First-principles data

| Formula | Space group | Case | Functional | Remark | Result |
|---|---|---|---|---|---|
| LiAlSe2 | I-42d | - | r2SCAN | - | density 3.43 g/cm³; energy above competing phases -101 meV/atom; cohesive energy 3.82 eV/atom |
| CaCu2O4 | I41/a | (001) surface | r2SCAN | about 0.8 eV more on a face of like energy; a learned potential puts a cut that couldn't be used 0.13 J/m² lower | semilocal electron affinity 4.84 eV; semilocal ionisation energy 5.81 eV |
| jacutingaite (Pt₂HgSe₃) | - | - | r2SCAN+rVV10 | - | shear modulus 27 GPa; Young's modulus 72 GPa |
| barium chromate(V) (Ba₃Cr₂O₈) | R3̄m, #166 | - | r2SCAN+rVV10 | - | shear modulus 37 GPa; Young's modulus 98 GPa |